DFT-r2SCAN gives an In atom (neighbours O at 2.04, 2.06, 2.06 and 2.09 Å; nearest metal In at 2.97 Å; 2.52 Å from the defect) at an O vacancy (charge +2; the missing O was bonded to 2 In and 1 Ga; nearest metals Ga at 2.1 Å, In at 2.5 Å, In at 2.5 Å, Ga at 2.6 Å and Ga at 3.3 Å) in InGaZnO4 (amorphous) (remark: such values missed their lab check, which had only other elements; a learned potential made the glass) a C_Q(¹¹⁵In) of -231 MHz and an asymmetry η_Q of the quadrupole coupling tensor of 0.51.
LAK on r2SCAN geometries gives an In atom (bonded to 6 O at 2.08 to 2.53 Å) in amorphous In-Ga-Zn-O (In:Ga:Zn = 3:1:2) (defect-free, quenched sample 3) (remark: such values missed their lab check, which had only other elements; a learned potential made the glass) a C_Q(¹¹⁵In) of 208 MHz.
HSE06 on r2SCAN geometries predicts that an In atom (bonded to 5 O; to 6 O without the defect; 2.29 Å from the defect) at an O vacancy (charge 0; the missing O was bonded to 4 In; nearest metals In at 1.9 Å, In at 2.1 Å, In at 2.3 Å, In at 2.3 Å and In at 3.4 Å) in amorphous In-Ga-Zn-O (In:Ga:Zn = 10:1:1) (remark: such values missed their lab check, which had only other elements; a learned potential made the glass) has a C_Q(¹¹⁵In) of 165 MHz.
HSE06 on r2SCAN geometries predicts that an In atom (bonded to 6 O at 2.07 to 2.60 Å) in amorphous In-Ga oxide (In:Ga = 3:1) (defect-free, quenched sample 3) (remark: such values missed their lab check, which had only other elements; a learned potential made the glass) has a C_Q(¹¹⁵In) of 244 MHz.
DFT-r2SCAN predicts that an In atom (bonded to 5 O; 3.42 Å from the defect) at an O vacancy (charge +2; the missing O was bonded to 2 In and 1 Ga; nearest metals In at 2.2 Å, Ga at 2.9 Å, Zn at 3.2 Å, In at 3.4 Å and Ga at 3.8 Å) in amorphous In-Ga-Zn-O (In:Ga:Zn = 2:1:1) (remark: such values missed their lab check, which had only other elements; a learned potential made the glass) has a C_Q(¹¹⁵In) of -385 MHz and an asymmetry η_Q of the quadrupole coupling tensor of 0.85.
HSE06 on r2SCAN geometries predicts that an In atom (bonded to 6 O; 3.82 Å from the defect) at an O vacancy (charge 0; the missing O was bonded to 3 In; nearest metals In at 1.8 Å, In at 1.9 Å, In at 2.3 Å, Zn at 3.1 Å and Zn at 3.2 Å) in a-InZnO (In:Zn = 1:5) (remark: such values missed their lab check, which had only other elements; a learned potential made the glass) has a C_Q(¹¹⁵In) of -177 MHz.
LAK on r2SCAN geometries gives an In atom (bonded to 6 O at 2.09 to 2.27 Å) in a-InGaO (In:Ga = 1:1) (defect-free, quenched sample 3) (remark: such values missed their lab check, which had only other elements; a learned potential made the glass) a C_Q(¹¹⁵In) of 185 MHz.
DFT-r2SCAN predicts that an In atom (bonded to 5 O at 2.12 to 2.19 Å) in amorphous In-Ga-Zn-O (In:Ga:Zn = 5:1:3) (defect-free, quenched sample 1) (remark: such values missed their lab check, which had only other elements; a learned potential made the glass) has a C_Q(¹¹⁵In) of -186 MHz and an asymmetry η_Q of the quadrupole coupling tensor of 0.83.